Simulation summary

compound & space group & system & theory & RPA-corrected E_f(V_Ag) [eV] \\
\hline
Ag3VTe4 & P-43m & neutral Ag vacancy & r2SCAN+rVV10 with the RPA's correction & 0.46 \\